compound	symmetry	case	functional	work function [eV]
WRuO4 (100) surface	#65	6.8 Å slab	r²SCAN	5.85
Sr2Ag2Ga (100) surface	#15	10.0 Å slab	r²SCAN	2.43